Computed values

reaction Mo(acac)3* → Mo(CH3C(O)CC(CH3)O)(acac)2* + H* on Mo(110) precovered with 24.0 B per nm², 1.75 nm² cell, acac: acetylacetonate by optB88-vdW//rev-vdW-DF2 (remark: the same calculation in rev-vdW-DF2 missed its lab check on clean surfaces' barriers; the search may have missed a lower arrangement of the layer) -> activation barrier from the adsorbed reactant 0.89 eV, energy of the transition state relative to the gas-phase reactant -1.42 eV
Zn interstitial near the amorphous HfO2/amorphous In3GaZn2O8 interface, 7.0 Å into the amorphous In3GaZn2O8 from interface 2, bonded to 4 O at charge +2, Fermi level at the VBM of amorphous In3GaZn2O8, against hcp Zn by HISS (remark: one site in one model; a hybrid's energy for a metal is a doubtful reference; not checked against measurements) -> formation energy (charge +2) -5.92 eV
(100) facet of HfF4, reaction Hf(NH2)3* + F* + NH3(g) → Hf(NH2)4* + HF(g) at a top Hf atom (originally bonded to 6 F), A = 1.52 nm² per surface cell by r2SCAN+rVV10 (remark: not checked against measurements) -> reaction energy of the ligand's uptake 1.23 eV
hexagonal lanthanum oxide [P-3m1], fluorine–vacancy complex (F_{O}–V_{O}), charge -3, spin 1, on the O site with 6 La at a mean 2.73 Å and the O site with 4 La at a mean 2.39 Å, about C1 symmetry, nucleus: La with 5 O at 2.35 to 3.01 Å and 1 F at 2.91 Å, with the most spin by HSE06 hybrid DFT (remark: hardly checked against measurements for such a metal; the ground state is unsure; the orbital term is left out, and may be large; the isotropic part lacks core polarization) -> isotropic ¹³⁹La hyperfine coupling a 60.2 MHz, axial ¹³⁹La hyperfine coupling b (A∥ = a + 2b) -3.88 MHz
cubic BAs [F-43m], Zn atom occupying a B lattice site, minimum-energy configuration at every charge state by r2SCAN meta-GGA (remark: not checked against measurements) -> isotropic principal value of the elastic dipole (positive if it expands the crystal) (charge -1, Fermi level at the valence band top) 12.4 eV
Si-H bond cleavage in SiH(CH3)2-H, a cluster model of H-rich SiC or SiCO, by aqueous HF2⁻, adduct-free direct pathway, 1 M etchant, 3 added explicit waters by DLPNO-CCSD(T)/CBS//B3LYP-D4 plus ωB97M-V/SMD solvation (remark: this method missed its lab check) -> Gibbs energy of the reactant complex relative to the separated reactants (25 °C) 32.0 kJ/mol, Gibbs energy of the transition state relative to the separated reactants (Si-F forms, Si-H breaks and H transfer, 25 °C) 91.2 kJ/mol, Gibbs energy of the product complex relative to the separated reactants (25 °C) -50.5 kJ/mol
amorphous phase of In-Ga-Zn-O with 2:1:3 cation stoichiometry, In atom (bonded to 5 O and 1 H; to 6 O without the defect; 2.03 Å from the defect) at an O vacancy holding two H (charge +2; as one H on metal and a hydroxyl; the missing O was bonded to 3 In and 1 Zn; nearest metals In at 2.1 Å, In at 2.1 Å, Zn at 2.5 Å, In at 2.6 Å and Zn at 3.2 Å) by r2SCAN meta-GGA (remark: not checked against measurements; a learned potential made the glass; without the cell's charged background, about 0.2 eV higher per unit of positive charge; with the core hole its sign may differ) -> initial-state In 1s binding-energy shift (relative to its element's mean in the defect-free film) 0.35 eV, initial-state In 1s binding-energy shift (relative to the same atom without the defect) 0.22 eV
clean In0.5Ga0.5As(110) surface, etch step HF(g) → F (on 1 Ga) + H (on 1 As) (HF splitting its H-F bond, starting over Ga and As), 1.46 nm² slab model by transition-state theory on RPBE//r2SCAN+rVV10 (remark: not checked against measurements; the alloy is an ordered stand-in) -> log10 of the rate of crossing the barrier in s⁻¹ (from the gas at 1 Torr, per free site, 250 °C) 2.5, log10 of the rate of crossing the barrier in s⁻¹ (from the gas at 1 Torr, per free site, 600 °C) 2.7, log10 of the rate constant of crossing the barrier in s⁻¹ (from the adsorbed state, 25 °C) 8.9, log10 of the rate constant of crossing the barrier in s⁻¹ (from the adsorbed state, 250 °C) 10.4
ZB gallium arsenide, gallium–silicon complex (Ga_{As}–Si_{As}), q = +1, S = 1, approx. Cs point group by DD-PBE0 on HSE06 geometries (remark: the ground state is unsure) -> net spin on all the As atoms 0.80 electrons, net spin on all the Ga atoms 1.19 electrons, net spin on all the Si atoms 0.01 electrons
cubic zinc telluride, chlorine–hydrogen complex (Cl_{Te}–H_{i}), charge 0, C2v symmetry, local vibrational mode: the 2nd highest of 4, a bend or wag of H across its bonds to Zn and Zn by r2SCAN meta-GGA -> share of the mode's kinetic energy (on the defect's H) 0.98, share of the mode's kinetic energy (on the defect's Cl) 0.02, angle of the motion from a ⟨100⟩ direction (for the defect's H) 0 degrees
Si0.5Ge0.5(100)-(2×1), with one Cl on each dimer atom, etch step (*Ge)2GeCl2 + HCl(g) → (*Ge)GeCl3 + *GeH (HCl breaking the Ge-Ge back bond; once the site has reacted with 1 HCl), at the Ge that starts bonded to Cl at 2.17, Cl at 2.18, Ge at 2.45 and Ge at 2.46 Å, whose 2.46 Å bond breaks, 1.22 nm² cell by HSE06-D3(BJ)//r2SCAN+rVV10 (remark: not checked against measurements; includes the strain of a crowded layer; one random arrangement of the alloy) -> adsorption energy before reaction (negative if bound) -0.20 eV, reaction energy (from the separated reactants to the product) -0.09 eV
wurtzite zinc oxide [P63mc], rhenium replacing zinc (Re_{Zn}), spin-polarized, total moment 2 μB at charge state +3 and 3 μB at charge state +2 by HISS + one-dimensional multiphonon theory with HSE06 coupling (remark: the repulsion is overstated; such values missed their lab check badly, and real capture can be far faster) -> direct multiphonon capture cross-section at 300 K (hole capture at charge +2) 5.2e-23 cm²
aqueous oxidation of the Si-H bond of Si-H on the dimer of a nine-atom cage cut from Si(100) and capped with H (a cluster model of silicon) by H2O2 with F⁻, 3 additional explicit water molecules, 1 M preassociated etchant, stepwise oxidation by ωB97M-V/SMD//B3LYP-D4 (remark: this method missed its lab check) -> electronic energy of the reactant complex relative to the separated reactants -26.9 kJ/mol, electronic energy of the first transition state relative to the separated reactants (Si-O forms and 2 H transfers) 37.9 kJ/mol, electronic energy of the intermediate relative to the separated reactants (adduct) 21.8 kJ/mol, electronic energy of the second transition state relative to the separated reactants (H-O forms, Si-H breaks, O-O breaks and H transfer) 87.1 kJ/mol, electronic energy of the product complex relative to the separated reactants -443.0 kJ/mol
c-indium oxide, aluminum–gallium complex (Al_{In}–Ga_{In}), charge +1, spin 1/2, on the In site with 6 O at a mean 2.18 Å and the In site with 6 O at a mean 2.19 Å, about C1 symmetry, nucleus: O with 1 Al at 1.96 Å and 2 In at 2.22 to 2.35 Å, with the most spin by DD-PBE0 on HSE06 geometries -> isotropic ¹⁷O hyperfine coupling a -47.0 MHz, axial ¹⁷O hyperfine coupling b (A∥ = a + 2b) -121 MHz, quadrupole coupling eQVzz/h of ¹⁷O -12.8 MHz, net spin on the atom (in its Voronoi cell) 0.799 electrons
amorphous In-Ga-Zn oxide (In:Ga:Zn = 3:1:2), metal with a share of the trapped electrons at interstitial H (charge -1; with two electrons trapped on metals) by r2SCAN ΔSCF (remark: not checked against measurements; a learned potential made the glass; without the cell's charged background, about 0.2 eV higher per unit of positive charge; most sites may ionize in a larger cell; some sites aren't minima in HSE06; most sites include a lasting rearrangement of the glass; most sites are probably less stable than at charge +1) -> core-level In 3d binding-energy shift (relative to its element's mean in the defect-free film, mean over 34 sites where that is In) -0.43 eV, core-level In 3d binding-energy shift (relative to its element's mean in the defect-free film, lowest of 34 sites where that is In) -1.15 eV, core-level In 3d binding-energy shift (relative to its element's mean in the defect-free film, highest of 34 sites where that is In) 0.01 eV, core-level In 3d binding-energy shift (relative to its element's mean in the defect-free film, mean over the 16 sites where it's bonded to 4 O) -0.37 eV, core-level In 3d binding-energy shift (relative to its element's mean in the defect-free film, mean over the 8 sites where it's bonded to 5 O) -0.49 eV
V_O near the interface of orthorhombic HfO2 with its (100) face on amorphous Al2O3, at a depth of 1.0 Å in amorphous Al2O3 from interface 2, with 2 Al and 1 Hf nearest neighbors by HSE06 hybrid DFT (remark: one site in one model; this method missed its lab check) -> vertical level above valence band of orthorhombic HfO2 (charge +1 to 0) 5.13 eV, relaxation energy after the vertical transition (charge +1 to 0) 1.33 eV, vertical level above valence band of orthorhombic HfO2 (charge 0 to +1) 2.31 eV, relaxation energy after the vertical transition (charge 0 to +1) 1.49 eV, mass-weighted displacement ΔQ between the charge states (+1/0) 4.8 amu^½ Å